{"formula": "GdCrBr6", "sg": "C2", "xc": "r2SCAN+U+rVV10", "electron effective mass along a direction 7° from [101] [m0]": 1.4, "electron effective mass along the b axis [m0]": 4.7, "electron effective mass along a direction 6° from [10−1] [m0]": 20}
{"formula": "KP2HS6", "sg": "C2/c, monoclinic", "xc": "r2SCAN+rVV10", "electron effective mass m_e* at 5° from c [m0]": 0.57, "conduction-band effective mass 5° off the bc-plane normal [m0]": 0.80, "electron effective mass along the b axis [m0]": 1.9}
{"formula": "Ag2PbF6", "sg": "P-1", "xc": "r2SCAN+rVV10", "electron effective mass along a direction 3° from [100] [m0]": 0.91, "conduction-band effective mass at 13° from the normal to the (001) plane [m0]": 5.0, "m_e* at 10° from the (010) plane normal [m0]": 43}
{"formula": "TiICl2", "sg": "P-1, triclinic", "xc": "r2SCAN+U+rVV10", "conduction-band effective mass at 11° to the b direction [m0]": 3.6, "conduction-band effective mass 14° off the bc-plane normal [m0]": 5.1, "conduction-band effective mass at 6° from the normal to the (001) plane [m0]": 25}
{"formula": "Ag2SiF7", "sg": "C2/c", "xc": "r2SCAN+rVV10", "conduction-band effective mass 15° off the bc-plane normal [m0]": 2.2, "electron effective mass m_e* at 15° from c [m0]": 3.7}
{"formula": "Ba3AlSe4Cl", "sg": "Pnma", "xc": "r2SCAN+rVV10", "electron effective mass along the b axis [m0]": 0.86, "electron effective mass m_e* along the a direction [m0]": 0.88, "electron effective mass along [001] [m0]": 1.1}
{"formula": "RbUO3I", "sg": "P21/m, monoclinic", "xc": "r2SCAN+rVV10", "electron effective mass along the b axis [m0]": 7.2}
{"formula": "Cs2KTbF6", "sg": "I4/m", "xc": "r2SCAN meta-GGA", "effective mass of electrons in the (001) plane [m0]": 0.47, "electron effective mass along [001] [m0]": 0.52}
{"formula": "BaAg2ZrBr8", "sg": "P-1, triclinic", "xc": "r2SCAN+rVV10", "electron effective mass along a direction 21° from [100] [m0]": 1.5, "electron effective mass along a direction 20° from [1−11] [m0]": 2.5, "conduction-band effective mass at 12° to the b direction [m0]": 3.6}
{"formula": "K2Na2HgSb2", "sg": "R-3m, rhombohedral", "xc": "r2SCAN+rVV10", "effective mass of electrons in the (001) plane [m0]": 0.42, "electron effective mass along [001] [m0]": 0.28}
{"formula": "Y2AtBr2", "sg": "C2/m, monoclinic", "xc": "r2SCAN+rVV10", "electron effective mass along the b axis [m0]": 1.1, "conduction-band effective mass at 24° from the normal to the (001) plane [m0]": 4.5, "electron effective mass along a direction 2° from [10−1] [m0]": 11}
{"formula": "Cs2NaIrH6", "sg": "P-3m1, trigonal", "xc": "r2SCAN meta-GGA", "effective mass of electrons in the (001) plane [m0]": 0.48, "electron effective mass along [001] [m0]": 0.47}
{"formula": "In3WO7", "sg": "P1, triclinic", "xc": "r2SCAN+U", "electron effective mass along a direction 9° from [1−1−1] [m0]": 0.41, "electron effective mass along a direction 13° from [1−11] [m0]": 0.42, "electron effective mass along a direction 11° from [110] [m0]": 0.45}
{"formula": "NaPtPaS3", "sg": "Cmcm", "xc": "r2SCAN meta-GGA", "electron effective mass m_e* along the a direction [m0]": 4.1}
{"formula": "K2SrHfH8", "sg": "I-4, tetragonal", "xc": "r2SCAN meta-GGA", "effective mass of electrons in the (001) plane [m0]": 0.68, "electron effective mass along [001] [m0]": 1.8}
{"formula": "Na3POS3", "sg": "Cmc21, orthorhombic", "xc": "r2SCAN meta-GGA", "electron effective mass along the b axis [m0]": 0.46, "electron effective mass m_e* along the a direction [m0]": 0.47, "electron effective mass along [001] [m0]": 2.2}
{"formula": "Ca2PI", "sg": "R-3m, rhombohedral", "xc": "r2SCAN+rVV10", "effective mass of electrons in the (001) plane [m0]": 0.45, "electron effective mass along [001] [m0]": 0.51}
{"formula": "CuNi2Br6", "sg": "P-1, triclinic", "xc": "r2SCAN+U+rVV10", "electron effective mass along a direction 25° from [110] [m0]": 2.9, "electron effective mass m_e* at 19° from c [m0]": 21, "conduction-band effective mass 26° off the bc-plane normal [m0]": 35}
{"formula": "FrTaSiS5", "sg": "P-1", "xc": "r2SCAN+rVV10", "electron effective mass along a direction 5° from [100] [m0]": 0.23, "conduction-band effective mass at 22° to the b direction [m0]": 1.1}
{"formula": "PN4H8Cl", "sg": "Pbcn, orthorhombic", "xc": "r2SCAN+rVV10", "electron effective mass along the b axis [m0]": 0.47, "electron effective mass m_e* along the a direction [m0]": 0.49, "electron effective mass along [001] [m0]": 0.50}
{"formula": "MgZn2(AsO4)2", "sg": "P21/c", "xc": "r2SCAN meta-GGA", "electron effective mass m_e* along the a direction [m0]": 0.37, "conduction-band effective mass normal to the (001) plane [m0]": 0.41, "electron effective mass along the b axis [m0]": 0.41}
{"formula": "Tl2HfI6", "sg": "R-3, rhombohedral", "xc": "r2SCAN+rVV10", "effective mass of electrons in the (001) plane [m0]": 2.1, "electron effective mass along [001] [m0]": 1.5}
{"formula": "SrAg2F8", "sg": "I-4, tetragonal", "xc": "r2SCAN meta-GGA", "effective mass of electrons in the (001) plane [m0]": 12}
{"formula": "PbCu(HF2)F4", "sg": "P-1, triclinic", "xc": "r2SCAN meta-GGA", "electron effective mass along a direction 13° from [01−1] [m0]": 0.85, "electron effective mass along a direction 24° from [011] [m0]": 2.8, "conduction-band effective mass 13° off the bc-plane normal [m0]": 16}